DFT results

| Compound | Case | Theory | Remark | Effective piezoelectric coefficient d33,f of a clamped film along the film normal [pm/V] |
|---|---|---|---|---|
| wz-AlN with a cation-site Gd concentration of 16.7% | (0001) layer biaxially strained by 0%, one quasi-random Al40Gd8N48 structure, one polar domain | DFT-r2SCAN | the same calculation in r2SCAN+rVV10 missed its lab check | 5.10 |